With PBEsol ΔSCF on r2SCAN+rVV10 geometries, we obtain for a C atom (bonded to O and 2 C; one of 2 alike) of intact adsorbed acetylacetone (enol) on anatase TiO2(001) hydroxylated to 4.7 terminal OH groups/nm² (coverage = 0.78/nm2) (remark: not checked against measurements; the real surface's full reconstruction is left out; less sure, as electrons probably drifted into a level that the hole pulls down) a C 1s core-level shift (CLS) vs. C bonded to O and 2 C in gas-phase Hacac (C–O 1.25 Å, C–C 1.43–1.50 Å) of 0.04 eV. Calculations on a C atom (in C2H5; bonded to 2 H and C, and to Si of the surface; one of 2 alike) of reacted GaEt3 (split into C2H5Ga (on N) and 2 × C2H5 (on Si)) on clean (0001) surface of β-Si3N4 (coverage = 0.67/nm2) with r2SCAN ΔSCF on r2SCAN+rVV10 geometries (remark: not checked against measurements; the surface is metastable, as it has a lower form; other products may be lower) yield a CLS of C 1s relative to C bonded to 2 H, C and Ga in triethylgallium vapour of -0.36 eV, a C 1s CLS initial-state part vs C with 2 H, C and Ga neighbours in gaseous TEGa of 0.66 eV and a final-state (screening) part of the C 1s shift (relative to C bonded to 2 H, C and Ga in gaseous GaEt3) of -1.02 eV.